First-principles data

* intermetallic Sr2RhIr3Ga4 [P-4m2]: r2SCAN DOS at E_F with SOC 0.36 per eV per atom